Computed values

HSE gives hydrogen on the oxygen site in alpha-alumina (R3̄c) (spin-1/2 defect with net charge -2, off-site H in a vacancy-interstitial-type geometry) a distance from H to Al (the nearest Al among the neighbors of H and of its starting site) of 1.62 Å, a stretching force constant between H and Al (the nearest Al among the neighbors of H and of its starting site) of 8.5 eV/Å², a distance from H to Al (the 2nd nearest Al among the neighbors of H and of its starting site) of 1.70 Å, a stretching force constant between H and Al (the 2nd nearest Al among the neighbors of H and of its starting site) of 4.4 eV/Å², a distance from H to O (the nearest O among the neighbors of H and of its starting site) of 2.10 Å and a stretching force constant between H and O (the nearest O among the neighbors of H and of its starting site) of 3.9 eV/Å².